Calculations on the (100) surface of Bi14Mo5O36 [C2] (ending in O over Bi, from the bulk band edges) with DFT-HSE06 yield an electron affinity of 3.2 eV.
With DFT-HSE06, we obtain for the (001) surface of AgCd2GaSe4 [I-42m] (ending in half a plane of Cd over 2 Se, from the bulk band edges) an electron affinity of 4.4 eV.